[optB88-vdW//rev-vdW-DF2] dissociation of adsorbed AlCl3I into adsorbed AlCl2I and an adsorbed Cl atom on Al-terminated γ-TiAl(110) (remark: this method puts whole depositions too far uphill): surface reaction energy ΔE, each adsorbate in its own cell = -0.39 eV
[LAK ΔSCF on r2SCAN geometries] amorphous In-Ga-Zn-O (In:Ga:Zn = 2:2:1), Ga atom (neighbours O at 1.84, 1.86, 1.88, 2.00 and 2.24 Å; nearest metal In at 2.83 Å), defect-free, quenched sample 1 (remark: not checked against measurements; a learned potential made the glass): Ga 2p XPS binding energy shift vs. the mean over Ga atoms in the defect-free film = -0.07 eV
[HSE06 on r2SCAN geometries] amorphous In-Ga-Zn-O (In:Ga:Zn = 1:3:2), Zn atom (neighbours O at 1.92, 1.94 and 2.09 Å; H at 1.66 Å; nearest metal Ga at 2.80 Å; 1.66 Å from the defect) at an O vacancy holding one H (charge 0; as H on metal; the missing O was bonded to 2 Ga and 1 Zn; nearest metals Ga at 1.7 Å, Ga at 1.8 Å, Zn at 2.0 Å, Ga at 3.5 Å and Zn at 3.6 Å) (remark: not checked against measurements; a learned potential made the glass; the isotropic part lacks core polarization; this form is never the stable one in HSE06): A_iso(⁶⁷Zn) = 13.9 MHz, principal ⁶⁷Zn hyperfine coupling constant of smallest magnitude = 9.5 MHz, intermediate-magnitude principal component of the zinc-67 hyperfine interaction = 13.4 MHz, principal value of A(⁶⁷Zn) with the largest magnitude = 18.7 MHz
[rev-vdW-DF2] the reaction CH3C(CH2)(O)C(CH2)CH2* → CH3C(CH2)(O)C(CH)CH2* + H* on Ru(10-11) (remark: not checked against measurements): surface reaction energy ΔE, each adsorbate in its own cell = -0.28 eV
[r2SCAN+rVV10] Gd/Nb co-doped tetragonal ZrO2 (P42/nmc) with 3.12% Gd and 3.12% Nb on the cation sites, stress-free, one quasi-random Zr30GdNbO64 cell (remark: this method missed its lab check): average clamped static dielectric constant = 48.4, lowest principal static κ at fixed strain = 18.9, intermediate principal static dielectric constant at constant strain = 60.8, largest principal low-frequency dielectric constant, clamped (fixed strain) = 65.6
[r2SCAN-D4//PBE0-D3(BJ)] gas-phase reaction cyclo[CH(CH2CH3)CH2CH2CH2CH2CH2] → cyclo[C(CH2CH3)CH2CH2CH2CH2CH] + H2 (remark: not checked against measurements): ΔH_rxn at 298 K = 112.6 kJ mol⁻¹
[LAK on r2SCAN geometries] amorphous Ga-Zn mixed oxide with a molar Ga-to-Zn ratio of 1:5, O atom (neighbours Zn at 1.84 Å (which has 3 O), Zn at 1.89 Å (4 O), Zn at 1.94 Å (4 O); 2.89 Å from the defect) at an O vacancy (charge 0; the missing O was bonded to 1 Ga and 2 Zn; nearest metals Ga at 1.6 Å, Zn at 1.7 Å, Zn at 2.4 Å, Zn at 2.8 Å and Zn at 2.8 Å) (remark: such values missed their lab check; a learned potential made the glass): ¹⁷O C_Q = 3.81 MHz, EFG asymmetry parameter η = 0.36
[ωB97M-V//r2SCAN+rVV10] amorphous HfO2 with 6.7 OH per nm², reaction [C4H10N]* + HfCp(NMe2)3 → NMe2* + [C4H10N]Hf(C5H5)(NMe2)2 (HfCp(NMe2)3 = (cyclopentadienyl)tris(dimethylamido)hafnium) at a full inhibitor layer of butylamine (bound by BuNH2 + OH* → C4H10N* + H2O; 4.2 per nm²), less one molecule per cell,, 1.19 nm² cell (remark: not checked against measurements; from a constrained structure, not a true saddle; one patch of a glass that a learned potential made; the constraint may raise the top): apparent barrier (transition state vs. separated reactants) = 0.09 eV, E_TS − E_IS, with the adsorbed state as initial state (IS) = 1.03 eV